Computed values

According to DFT (r2SCAN), barium sulfate (BaSO4) (Cmcm) has a clamped-ion dielectric permittivity ε(∞) of 2.46, an ionic dielectric constant of 4.26, a refractive index (RI) of 1.57, a double refraction of 0.054, a normal-incidence reflectivity from ε∞ of 0.049 and an electronic polarizability volume of 7.98 Å³ per formula unit. Experiment gives BaSO4 (barite, Pnma) a refractive index of 1.637 (at 589 nm, mean index). Experiment gives BaSO4 (barytes, Pnma) a size of the birefringence of 0.012 (at 589 nm, gamma minus alpha).

According to hybrid DFT (HSE06), CdHgTe2 (P3m1) has a clamped-ion dielectric permittivity ε(∞) of 8.95, a refractive index (RI) of 2.99, a double refraction of 0.050, a normal-incidence reflectivity from ε∞ of 0.249 and an electronic polarizability volume of 24.1 Å³ per formula unit.

According to hybrid DFT (HSE06), NaZr2(PO4)3 (R-3c) has a clamped-ion dielectric permittivity ε(∞) of 2.72, a refractive index (RI) of 1.65, a double refraction of 0.003, a normal-incidence reflectivity from ε∞ of 0.060 and an electronic polarizability volume of 22.3 Å³ per formula unit.

According to r2SCAN+U and HSE06, BaF7FeMn (C2/c) has a clamped-ion dielectric permittivity ε(∞) of 2.50, a refractive index (RI) of 1.58, a double refraction of 0.025, a normal-incidence reflectivity from ε∞ of 0.051, an electronic polarizability volume of 10.8 Å³ per formula unit and a frequency of the highest polar LO mode of 562 cm-1.

At the hybrid DFT (HSE06) level, KHC3O2 (P2_1/c) shows a clamped-ion dielectric permittivity ε(∞) of 2.73, a refractive index (RI) of 1.65, a double refraction of 0.265, a normal-incidence reflectivity from ε∞ of 0.060 and an electronic polarizability volume of 7.80 Å³ per formula unit.

At the hybrid DFT (HSE06) level, TiS2 (R-3m) shows a clamped-ion dielectric permittivity ε(∞) of 11.2, a refractive index (RI) of 3.35, a double refraction of 1.520, a normal-incidence reflectivity from ε∞ of 0.292 and an electronic polarizability volume of 11.0 Å³ per formula unit. In the lab, TiS2 (P-3m1) shows an electronic permittivity of 13.7 (in the basal plane, infrared reflectivity) and a refractive index of 3.7.

According to r2SCAN and PBEsol+U, F2GeMn2Te2 (P-4m2) (remark: has imaginary modes) has a clamped-ion dielectric permittivity ε(∞) of 16.1, a refractive index (RI) of 4.01, a double refraction of 1.170, a normal-incidence reflectivity from ε∞ of 0.361, an electronic polarizability volume of 28.2 Å³ per formula unit and a frequency of the highest polar LO mode of 353 cm-1.

According to hybrid DFT (HSE06), O2RbSc (R-3m) has a clamped-ion dielectric permittivity ε(∞) of 3.54, a refractive index (RI) of 1.88, a double refraction of 0.098, a normal-incidence reflectivity from ε∞ of 0.094 and an electronic polarizability volume of 6.41 Å³ per formula unit.

According to DFT (r2SCAN), strontium thiogallate (SrGa2S4) (Cccm) has a clamped-ion dielectric permittivity ε(∞) of 4.76, an ionic dielectric constant of 4.03, a refractive index (RI) of 2.18, a double refraction of 0.234, a normal-incidence reflectivity from ε∞ of 0.138 and an electronic polarizability volume of 22.2 Å³ per formula unit.

At the DFT (r2SCAN) level, MoO3 (Pc) shows a clamped-ion dielectric permittivity ε(∞) of 5.26, an ionic dielectric constant of 15.0, a refractive index (RI) of 2.29, a double refraction of 0.267, a normal-incidence reflectivity from ε∞ of 0.154 and an electronic polarizability volume of 7.60 Å³ per formula unit. Experimentally, MoO3 (Pnma) has an electronic permittivity of 5.31 and a refractive index of 2.3.

At the hybrid DFT (HSE06) level, HPC-bismuth(III) oxide shows a clamped-ion dielectric permittivity ε(∞) of 6.68, a refractive index (RI) of 2.59, a double refraction of 0.016, a normal-incidence reflectivity from ε∞ of 0.196 and an electronic polarizability volume of 11.9 Å³ per formula unit. In experiments on Bi2O3 (P21/c), the refractive index is 2.48 (at 580 nm).

According to hybrid DFT (HSE06), P2S8Te (C2/m) has a clamped-ion dielectric permittivity ε(∞) of 7.04, a refractive index (RI) of 2.65, a double refraction of 1.353, a normal-incidence reflectivity from ε∞ of 0.205 and an electronic polarizability volume of 46.2 Å³ per formula unit.

At the DFT (r2SCAN) level, InO3Sc (R-3) shows a clamped-ion dielectric permittivity ε(∞) of 4.32, an ionic dielectric constant of 10.6, a refractive index (RI) of 2.08, a double refraction of 0.062, a normal-incidence reflectivity from ε∞ of 0.123 and an electronic polarizability volume of 7.65 Å³ per formula unit.

At the DFT (r2SCAN) level, N2NaTa (R-3m) (remark: has imaginary modes) shows a clamped-ion dielectric permittivity ε(∞) of 7.75, a refractive index (RI) of 2.78, a double refraction of 1.104, a normal-incidence reflectivity from ε∞ of 0.222, an electronic polarizability volume of 7.86 Å³ per formula unit and a frequency of the highest polar LO mode of 646 cm-1.

According to hybrid DFT (HSE06), Ca3N6SnZr2 (C2/m) has a clamped-ion dielectric permittivity ε(∞) of 7.10, a refractive index (RI) of 2.66, a double refraction of 0.304, a normal-incidence reflectivity from ε∞ of 0.206 and an electronic polarizability volume of 25.5 Å³ per formula unit.

At the r2SCAN and r2SCAN+rVV10 level, C6H6Li2O6 (C2/m) shows a clamped-ion dielectric permittivity ε(∞) of 3.18, an ionic dielectric constant of 2.69, a refractive index (RI) of 1.78, a double refraction of 0.072, a normal-incidence reflectivity from ε∞ of 0.079 and an electronic polarizability volume of 17.5 Å³ per formula unit.

According to hybrid DFT (HSE06), HfO8Sr6 (Fm-3m) has a clamped-ion dielectric permittivity ε(∞) of 3.20, a refractive index (RI) of 1.79, a double refraction of 0.000, a normal-incidence reflectivity from ε∞ of 0.080 and an electronic polarizability volume of 26.3 Å³ per formula unit.

At the DFT (r2SCAN) level, CoMnSiTi (F-43m) shows a clamped-ion dielectric permittivity ε(∞) of 28.4, an ionic dielectric constant of 24.6, a refractive index (RI) of 5.33, a double refraction of 0.000, a normal-incidence reflectivity from ε∞ of 0.468 and an electronic polarizability volume of 9.84 Å³ per formula unit.

At the hybrid DFT (HSE06) level, BCa2FN2 (Pnma) shows a clamped-ion dielectric permittivity ε(∞) of 3.32, a refractive index (RI) of 1.82, a double refraction of 0.157, a normal-incidence reflectivity from ε∞ of 0.085 and an electronic polarizability volume of 8.64 Å³ per formula unit.

According to hybrid DFT (HSE06), BNa2O5U (Cmcm) has a clamped-ion dielectric permittivity ε(∞) of 2.99, a refractive index (RI) of 1.73, a double refraction of 0.016, a normal-incidence reflectivity from ε∞ of 0.071 and an electronic polarizability volume of 10.9 Å³ per formula unit.

At the hybrid DFT (HSE06) level, litharge (lead(II) oxide) shows a clamped-ion dielectric permittivity ε(∞) of 5.76, a refractive index (RI) of 2.40, a double refraction of 0.099, a normal-incidence reflectivity from ε∞ of 0.170 and an electronic polarizability volume of 5.81 Å³ per formula unit. When it is measured, the refractive index is 2.61 (litharge, average index, visible) and the size of the birefringence is 0.13 (litharge, at 671 nm, ordinary minus extraordinary index, Li light).

At the r2SCAN+U and HSE06 level, LiMo3O8Y (P3m1) shows a clamped-ion dielectric permittivity ε(∞) of 5.11, an ionic dielectric constant of 13.9, a refractive index (RI) of 2.26, a double refraction of 0.530, a normal-incidence reflectivity from ε∞ of 0.150 and an electronic polarizability volume of 22.1 Å³ per formula unit.

At the hybrid DFT (HSE06) level, Y-114 (BaYCo4O7) (Cmc2_1) shows a clamped-ion dielectric permittivity ε(∞) of 4.36, a refractive index (RI) of 2.09, a double refraction of 0.050, a normal-incidence reflectivity from ε∞ of 0.124 and an electronic polarizability volume of 22.5 Å³ per formula unit.

According to DFT (r2SCAN), open-framework silicon (Si24) has a clamped-ion dielectric permittivity ε(∞) of 11.4, an ionic dielectric constant of 0.14, a refractive index (RI) of 3.38, a double refraction of 0.412, a normal-incidence reflectivity from ε∞ of 0.295 and an electronic polarizability volume of 4.02 Å³ per formula unit. Experiment gives Si (Fd-3m) an electronic permittivity of 11.9 (300 K) and a refractive index of 3.42 (mid-infrared).